Simulation summary

Formula, Method, C33 [GPa], C44 [GPa], C66 [GPa]
garnet-type Al₂Co₃Si₃O₁₂, rVV10, 288, 81.6, 81.6